Compound, Symmetry, System, Functional, Remark, Result, measured
BiCs4AsSb4, #42, -, GGA-PBEsol, -, lowest zone-center optical phonon frequency (negative if imaginary) 18.43 cm-1, -
Zn2HgSeTe2, Cm, -, HSE12s, -, average volume per atom 29 Å³ per atom, -
manganese(II) metasilicate (MnSiO3), #148, "under biaxial strain of +1.6% in the (0001) plane, other dimensions fixed", HSE06+BSE, -, binding energy of the lowest Q = 0 exciton 1.118 eV; optical gap (lowest bright exciton) 4.066 eV; index of refraction at 589 nm (excitons included) 1.884, "unstrained MnSiO3 (amorphous, glass): refractive index 1.7 (at 589 nm)"
silicon(IV) sulfide (SiS2), #58, -, optB88-vdW, -, lowest zone-center optical phonon frequency (negative if imaginary) -212.2 cm-1, -
SrGeO2, #59, -, r2SCAN+rVV10, doubtful, electron effective mass m* 1.09 m_0, -
Pt2RuZr3, #123, -, r2SCAN+D3(BJ)+SOC, -, average volume per atom 18 Å³ per atom, -
Rh3Y2LaC6, #5, -, HSE06, -, formation enthalpy -0.5 eV/atom, -
pyrite-type GeN2, Pa-3, +1% biaxial strain in the (001) plane, r2SCAN-L, -, E_strained − E_unstrained 2.363 meV per atom; half-trace of the in-plane stress tensor (compression negative) 5.261 GPa, -
La2MgSiO6, #87, "under biaxial strain of +2.4% in the (001) plane, other dimensions fixed", GGA-PBEsol, -, E_strained − E_unstrained 15.45 meV per atom; half-trace of the in-plane stress tensor (compression negative) 8.804 GPa, -
In2TlCsI4, #10, -, LAK, doubtful, electron effective mass m* 0.36 m_0, -
GaAlTe3, #36, -, DD-PBE0, -, theoretical band gap 1.3 eV, -
BaMgCd, P-6m2, -, HSE06, -, lowest zone-center optical phonon frequency (negative if imaginary) 74.75 cm-1, -
InIr, #221, -, TM, -, theoretical band gap 0.0 eV, -
NbPtS3Se, P3m1, -, rVV10, -, lowest zone-center optical phonon frequency (negative if imaginary) 30.80 cm-1, -
CdSc2ZrO, P4/mmm, -, MACE-MPA-0 (machine-learned potential), -, bulk modulus 102 GPa, -
ZrTi, #139, -, HSE06, -, theoretical band gap 0.0 eV, -